DFT results

formula	space group	system	functional	energy of formation [eV]
Cd2Te7Zn5	No. 160	neutral Zn vacancy (site 5 of 5), pure-element reservoirs, 42-atom supercell	GGA-PBEsol	2.2
In2STe2	No. 43	neutral Ne at an interstitial site, pure-element reservoirs, 30-atom supercell	GGA-PBEsol	0.1